{"compound": "clean Al(111) surface", "system": "O atom (in CO; bonded to C) of the adsorbed product of the step Ni(CO)4 → Ni(CO)3* + CO*, coverage 0.91 × 10¹⁴ cm⁻²", "method": "r²SCAN on r²SCAN+rVV10 geometries", "remark": "the product may have lower forms", "ground-state QTAIM charge of O [e]": -1.11, "Bader charge on O in the core-hole state, including the charge of the hole [e]": -0.73, "Bader electron gain ΔN of the adsorbate in response to core ionization (overestimates the transferred charge)": 1.14}
{"compound": "amorphous In-Zn oxide (In:Zn = 2:1)", "system": "O atom (bonded to 2 In and 2 Zn at 1.95 to 2.22 Å), defect-free, quenched sample 8", "method": "LAK on r²SCAN geometries", "remark": "such values missed their lab check; a learned potential made the glass", "¹⁷O quadrupole coupling constant (C_Q) [MHz]": 2.29}
{"compound": "4H-SiC", "space_group": "P63mc", "system": "Si antisite on the C site complexed with Ti on the Si site, 4H host, defect with charge +3 and Cs point-group symmetry", "method": "PBEsol at r²SCAN's lattice", "remark": "the ground state's spin is unsure", "average distance between the defect Si atom and 3 neighboring C atoms [angstrom]": 1.855}
{"compound": "the aqueous cleavage of the Ti-O bond of Ti(OH)2F-OTi(OH)3 (a cluster model of TiO2) by HF", "system": "3 further explicit waters, etchant at 1 mol/L, an alternative to the lowest path found, a path on which the metal first binds the new group", "method": "LC-ωPBE-D3(BJ)/SMD//B3LYP-D4", "remark": "this method missed its lab check; the metal has fewer neighbors than in many solids, so may react far more easily than its film; the metal may hold too few waters; ωB97M-V's barriers on metals are below measured ones; forms with a further bridge, which can be much lower, were left out", "overall free-energy barrier ΔG‡ (25 °C, largest climb from the reactants or any earlier minimum) [kJ mol⁻¹]": 34.0}
{"compound": "wurtzite AlN", "system": "Co in an interstitial position, net charge -1 e", "method": "GGA-PBEsol", "remark": "from a small supercell, whose images affect the defect strongly", "nearest-neighbor Co–N distance (3 N atoms) [angstrom]": 1.94, "Co–N stretching force constant for the 3 nearest N neighbors [eV/Å²]": 8.6, "nearest-neighbor Co–Al distance (3 Al atoms) [angstrom]": 2.14, "Co–Al stretching force constant for the 3 nearest Al neighbors [eV/Å²]": 10.2, "distance from Co to each of its 4th through 6th closest Al neighbors [angstrom]": 2.37, "Co–Al stretching force constant for the 4th to 6th nearest Al atoms [eV/Å²]": 3.8}
{"compound": "Pt growth on Pt(111) by thermal ALD with Pt(CH3)2(cod), O2 and CH3OH pulses, in that order", "system": "doses: 10 Pa for 2 s then 100 Pa for 10 s then 100 Pa for 10 s, with 5 s purges, cod: 1,5-cyclooctadiene", "method": "a mean-field microkinetic model on r²SCAN+rVV10//rev-vdW-DF2 (worse than guessing on published processes)", "remark": "this model missed its lab check; depends on steps whose barriers are unknown; the precursor already loosens a ligand as it lands; the model has no sink for the precursor's carbon, so any that stays limits growth; no growth of Pt, with solid C favoured; that may be false, as this functional puts deposition too far uphill", "net Pt deposition per ALD cycle at 100 °C [atoms/nm²]": 0.00, "net Pt deposition per ALD cycle at 200 °C [atoms/nm²]": 0.0086}
{"compound": "gaseous TiEtCl", "system": "name: chloro(ethyl)titanium", "method": "binary-encounter-Bethe (BEB) theory on G0W0 levels//ωB97X-D3(BJ)", "remark": "not checked against measurements", "σ_max (total electron-impact ionization) [Å²]": 14.3, "position of the maximum in the electron ionisation cross-section [eV]": 70}
{"compound": "SiHCl3 adsorbed on Si-terminated IrSi(011) (axes b < a < c) with 19.1 Ir per nm² adsorbed beforehand", "system": "surface cell area 1.57 nm²", "method": "r²SCAN+rVV10//rev-vdW-DF2", "remark": "the same calculation in rev-vdW-DF2 missed its lab check on clean surfaces; the surface itself rearranges; it may split as it lands; it binds differently on the clean surface", "change in adsorption energy relative to the clean surface (positive = weaker binding) [eV]": -0.33}
{"compound": "amorphous Ga-Zn oxide (Ga:Zn = 2:1)", "system": "11 O atoms (those within 4 Å of the defect) at interstitial H (charge -1; as H on metal; nearest metals Ga at 1.6 Å, Ga at 2.5 Å, Zn at 2.6 Å, Ga at 2.9 Å and Ga at 3.1 Å)", "method": "r²SCAN", "remark": "not checked against measurements; a learned potential made the glass; usually not the lowest form at this charge; without the cell's charged background, about 0.2 eV higher per unit of positive charge", "mean initial-state chemical shift in O 1s binding energy with respect to the same sites in the defect-free host [eV]": -0.27}
{"compound": "SnSSe (S-Sn-Se from the bottom) on SnS2 bilayer as its top layer slides from the AbC AbC into the AbC BcA stacking", "system": "stacking written from the bottom layer up, anion sites capitalized, lattice mismatch fully accommodated by strain", "method": "HSE06-D3(BJ) on r²SCAN+rVV10 geometries", "remark": "not checked against measurements", "Δ(V_vac,top − V_vac,bottom) [mV]": -0.4, "2D switchable OOP polarization (half the absolute change in dipole moment per area) [pC/m]": 0.002}
{"compound": "the gas-phase protolysis Ta(CH3O)2(OH)3 + H2O → Ta(CH3O)(OH)4 + CH3OH", "method": "ωB97M-V//ωB97X-D3(BJ)", "remark": "this method missed its lab check on transition metals' reaction enthalpies", "enthalpy change from reactants to products at 298 K [kJ mol⁻¹]": 13.4, "reaction free energy ΔG at 100 °C and 1 bar [kJ mol⁻¹]": 6.5, "reaction free energy ΔG at 200 °C and 1 bar [kJ mol⁻¹]": 4.3, "reaction free energy ΔG at 300 °C and 1 bar [kJ mol⁻¹]": 2.0, "reaction free energy ΔG at 400 °C and 1 bar [kJ mol⁻¹]": -0.3}
{"compound": "amorphous In-Ga-Zn-O (In:Ga:Zn = 1:4:1)", "system": "Ga atom (bonded to 4 O; to 5 O without the defect; 2.05 Å from the defect) at an O vacancy (charge +2; the missing O was bonded to 2 Ga and 1 Zn; nearest metals Ga at 2.0 Å, Ga at 2.3 Å, Ga at 2.6 Å, Zn at 2.7 Å and In at 3.4 Å)", "method": "r²SCAN", "remark": "such values missed their lab check; a learned potential made the glass; includes a lasting rearrangement of the glass", "⁷¹Ga NMR quadrupolar coupling parameter C_Q [MHz]": 25.1, "EFG asymmetry parameter η": 0.21}